We ran r2SCAN+rVV10 on the (100) surface of PdAsS (space group Pbcn) and found that its depth of the conduction band minimum below the vacuum level in semilocal DFT is 4.89 eV and its ionization energy (IE) calculated with a semilocal XC functional is 5.73 eV.
When a (100)-oriented orthorhombic HfSnO4 surface (space group Cmmm, orthorhombic) is calculated with r2SCAN, the depth of the conduction band minimum below the vacuum level in semilocal DFT is 4.78 eV and the ionization energy (IE) calculated with a semilocal XC functional is 7.83 eV.
When a (11-20)-oriented rhombohedral MgZrO3 surface (space group R3c, rhombohedral) is calculated with r2SCAN+rVV10, the depth of the conduction band minimum below the vacuum level in semilocal DFT is 2.16 eV and the ionization energy (IE) calculated with a semilocal XC functional is 7.46 eV.
When a (100)-oriented monoclinic Ag4AlF7 surface (space group C2/m, monoclinic) is calculated with r2SCAN+rVV10 (remark: from the mean of two faces 0.7 eV apart), the depth of the conduction band minimum below the vacuum level in semilocal DFT is 5.34 eV and the ionization energy (IE) calculated with a semilocal XC functional is 6.26 eV.
When a (221)-oriented monoclinic Cu2HgSiTe3Se surface (space group Cm, monoclinic) is calculated with r2SCAN+rVV10 (remark: about 0.4 eV less on a face of like energy; a learned potential puts a cut that couldn't be used 0.07 J/m² lower), the depth of the conduction band minimum below the vacuum level in semilocal DFT is 4.75 eV and the ionization energy (IE) calculated with a semilocal XC functional is 4.90 eV.
We ran r2SCAN+rVV10 on a (100)-oriented triclinic La2W2O9 surface (remark: about 0.8 eV more on a face of like energy) and found that its depth of the conduction band minimum below the vacuum level in semilocal DFT is 3.23 eV and its ionization energy (IE) calculated with a semilocal XC functional is 6.66 eV.
When a (100)-oriented tetragonal CuCdF4 surface (space group I4/mcm, tetragonal) is calculated with r2SCAN+rVV10, the depth of the conduction band minimum below the vacuum level in semilocal DFT is 6.02 eV and the ionization energy (IE) calculated with a semilocal XC functional is 8.13 eV.
When a (001)-oriented tetragonal LuBi2O4Cl surface (space group P4/mmm, tetragonal) is calculated with r2SCAN+rVV10, the depth of the conduction band minimum below the vacuum level in semilocal DFT is 5.04 eV and the ionization energy (IE) calculated with a semilocal XC functional is 6.81 eV.
When a (100)-oriented orthorhombic Li2SnTeO6 surface (space group Pnn2, orthorhombic) is calculated with r2SCAN, the depth of the conduction band minimum below the vacuum level in semilocal DFT is 5.16 eV and the ionization energy (IE) calculated with a semilocal XC functional is 8.24 eV.
We ran r2SCAN+U+rVV10 on the (2-1-16) surface of MgMn2SnO6 (space group R3) (remark: from the mean of two faces 0.4 eV apart; a learned potential puts a cut that couldn't be used 0.29 J/m² lower) and found that its depth of the conduction band minimum below the vacuum level in semilocal DFT is 4.85 eV and its ionization energy (IE) calculated with a semilocal XC functional is 5.59 eV.
We ran r2SCAN+rVV10 on a (110)-oriented half-Heusler LiMgSb surface and found that its depth of the conduction band minimum below the vacuum level in semilocal DFT is 3.14 eV and its ionization energy (IE) calculated with a semilocal XC functional is 4.61 eV.
We ran r2SCAN+U+rVV10 on a (0001)-oriented rhombohedral Hg2NiTeO6 surface (space group R-3, rhombohedral) (remark: about 1.0 eV more on a face of like energy) and found that its depth of the conduction band minimum below the vacuum level in semilocal DFT is 5.36 eV and its ionization energy (IE) calculated with a semilocal XC functional is 6.21 eV.
We ran r2SCAN+rVV10 on a (001) slab of anglesite (PbSO4) (space group Pnma, orthorhombic) (remark: about 1.1 eV less on a face of like energy) and found that its depth of the conduction band minimum below the vacuum level in semilocal DFT is 3.02 eV and its ionization energy (IE) calculated with a semilocal XC functional is 7.74 eV.
We ran r2SCAN+rVV10 on a (101)-oriented chalcopyrite AgAlSe2 surface and found that its depth of the conduction band minimum below the vacuum level in semilocal DFT is 4.15 eV and its ionization energy (IE) calculated with a semilocal XC functional is 5.93 eV.
We ran r2SCAN+rVV10 on a (0001)-oriented rhombohedral K2PbCr2O8 surface (space group R-3m, rhombohedral) and found that its depth of the conduction band minimum below the vacuum level in semilocal DFT is 2.33 eV and its ionization energy (IE) calculated with a semilocal XC functional is 4.98 eV.
When a (0001)-oriented trigonal BaSb2O6 surface (space group P-31m, trigonal) is calculated with r2SCAN+rVV10 (remark: about 2.8 eV more on a face of like energy), the depth of the conduction band minimum below the vacuum level in semilocal DFT is 1.08 eV and the ionization energy (IE) calculated with a semilocal XC functional is 4.87 eV.
When a (112)-oriented orthorhombic TlPO4 surface (space group Cmcm, orthorhombic) is calculated with r2SCAN+rVV10, the depth of the conduction band minimum below the vacuum level in semilocal DFT is 6.47 eV and the ionization energy (IE) calculated with a semilocal XC functional is 7.92 eV.
We ran r2SCAN+rVV10 on a (110)-oriented tetragonal HgBeTe2 surface (space group I-42d, tetragonal) and found that its depth of the conduction band minimum below the vacuum level in semilocal DFT is 3.80 eV and its ionization energy (IE) calculated with a semilocal XC functional is 5.19 eV.
We ran r2SCAN+rVV10 on a (010)-oriented orthorhombic CaHfO3 surface (space group Pnma, orthorhombic) (remark: from the mean of two faces 1.5 eV apart; about 1.2 eV more on a face of like energy) and found that its depth of the conduction band minimum below the vacuum level in semilocal DFT is 0.63 eV and its ionization energy (IE) calculated with a semilocal XC functional is 5.67 eV.
We ran r2SCAN+rVV10 on a (001)-oriented monoclinic Pb4(CO3)Cl6·H2O surface (space group P21/m, monoclinic) and found that its depth of the conduction band minimum below the vacuum level in semilocal DFT is 3.21 eV and its ionization energy (IE) calculated with a semilocal XC functional is 7.14 eV.
We ran r2SCAN+rVV10 on the (010) surface of NaScTiO4 (space group Pmc21) (remark: the crystal distorts in a learned potential) and found that its depth of the conduction band minimum below the vacuum level in semilocal DFT is 3.97 eV and its ionization energy (IE) calculated with a semilocal XC functional is 7.02 eV.
When a (001)-oriented tetragonal Hf2GeSiO8 surface (space group I-4, tetragonal) is calculated with r2SCAN, the depth of the conduction band minimum below the vacuum level in semilocal DFT is 2.81 eV and the ionization energy (IE) calculated with a semilocal XC functional is 8.04 eV.
We ran r2SCAN+rVV10 on a (010)-oriented orthorhombic PtGeS surface (space group Pca21, orthorhombic) and found that its depth of the conduction band minimum below the vacuum level in semilocal DFT is 5.00 eV and its ionization energy (IE) calculated with a semilocal XC functional is 6.08 eV.
When the (001) surface of Y2ZrO5 (space group Pnma) is calculated with r2SCAN, the depth of the conduction band minimum below the vacuum level in semilocal DFT is 2.89 eV and the ionization energy (IE) calculated with a semilocal XC functional is 6.59 eV.
We ran r2SCAN+rVV10 on the (10-14) surface of SrZn(CO3)2 (space group R-3) and found that its depth of the conduction band minimum below the vacuum level in semilocal DFT is 1.63 eV and its ionization energy (IE) calculated with a semilocal XC functional is 6.36 eV.
We ran r2SCAN+rVV10 on a (011)-oriented orthorhombic K2DyCl5 surface (space group Pnma, orthorhombic) (remark: about 0.7 eV more on a face of like energy; 4f levels left out) and found that its depth of the conduction band minimum below the vacuum level in semilocal DFT is 1.40 eV and its ionization energy (IE) calculated with a semilocal XC functional is 6.89 eV.
When a (001)-oriented monoclinic SbSe2 surface (space group C2/m, monoclinic) is calculated with r2SCAN+rVV10, the depth of the conduction band minimum below the vacuum level in semilocal DFT is 4.05 eV and the ionization energy (IE) calculated with a semilocal XC functional is 4.73 eV.
We ran r2SCAN+rVV10 on a (110)-oriented tetragonal ZnBeO2 surface (space group I-42d, tetragonal) and found that its depth of the conduction band minimum below the vacuum level in semilocal DFT is 3.33 eV and its ionization energy (IE) calculated with a semilocal XC functional is 6.66 eV.
We ran r2SCAN+rVV10 on a (100)-oriented orthorhombic Ag2SnTe2S surface (space group Cmc21, orthorhombic) and found that its depth of the conduction band minimum below the vacuum level in semilocal DFT is 4.68 eV and its ionization energy (IE) calculated with a semilocal XC functional is 4.95 eV.
We ran r2SCAN+rVV10 on a (010)-oriented orthorhombic BaZnF4 surface (space group Cmc21, orthorhombic) and found that its depth of the conduction band minimum below the vacuum level in semilocal DFT is 2.31 eV and its ionization energy (IE) calculated with a semilocal XC functional is 7.69 eV.
When a (110)-oriented B3 BeTe surface is calculated with r2SCAN+rVV10, the depth of the conduction band minimum below the vacuum level in semilocal DFT is 3.17 eV and the ionization energy (IE) calculated with a semilocal XC functional is 5.34 eV.
We ran r2SCAN+rVV10 on a (001)-oriented monoclinic Sc2Br3 surface (space group C2/m, monoclinic) (remark: about 0.7 eV less on a face of like energy) and found that its depth of the conduction band minimum below the vacuum level in semilocal DFT is 4.13 eV and its ionization energy (IE) calculated with a semilocal XC functional is 4.79 eV.